First-principles data

According to r2SCAN+rVV10, the (0001) surface of InTe (space group R3m) (ending in Te over In, from the bulk band edges) has an ionization potential of 4.80 eV. At the r2SCAN meta-GGA level, the rhombohedral La2ZnSnO6(11-20) surface (space group R-3) (2 O termination above O, from the bulk band edges) shows an ionization potential of 6.10 eV. At the HSE06 hybrid DFT level, the monoclinic Cu2GeS3(010) surface (CuGeS2 termination above Cu2S2, from the bulk band edges) shows an ionization potential of 5.70 eV. At the r2SCAN meta-GGA level, the (100) surface of cubic RbCdF3 (space group Pm-3m) (ending in RbF over CdF2, from the bulk band edges) shows an ionization potential of 6.09 eV. According to r2SCAN+U, the trigonal NiInGaF6(0001) surface (space group P312) (a half-occupied layer of In termination above 3 F, from the bulk band edges) has an ionization potential of 6.14 eV. At the r2SCAN meta-GGA level, the (101) surface of KPrF4 (space group Pnma) (ending in F over half a plane of F, K, half a plane of F and Pr, from the bulk band edges) (remark: 4f levels left out) shows an ionization potential of 8.28 eV. According to HSE06 hybrid DFT, the orthorhombic Ba2ReO5(001) surface (space group Pnma) (Ba termination above O, from the bulk band edges) (remark: The ionisation energy lies outside the usual range, so it may be wrong) has an ionization potential of 2.31 eV. At the r2SCAN meta-GGA level, the (100) surface plane of tetragonal BaLaCuO2(BO3) (space group P4bm) (a half-occupied layer of O termination above O, from the bulk band edges) shows an ionization potential of 5.46 eV. According to HSE06 hybrid DFT, the orthorhombic Sr3Sn2O7(111) surface (space group Cmcm) (a half-occupied layer of Sr termination above O, from the bulk band edges) has an ionization potential of 5.39 eV. At the HSE06 hybrid DFT level, the orthorhombic SrAl2S4(010) surface (space group Fddd) (S termination above Al, from the bulk band edges) shows an ionization potential of 7.70 eV. At the r2SCAN meta-GGA level, the stannite CuZn2GaSe4(110) surface (CuGaSe2 termination above Zn2Se2, from the bulk band edges) shows an ionization potential of 5.29 eV. At the HSE06 hybrid DFT level, the marcasite-type RuSb2(010) surface (space group Pnnm) (Sb termination above Ru, from the bulk band edges) shows an ionization potential of 5.25 eV.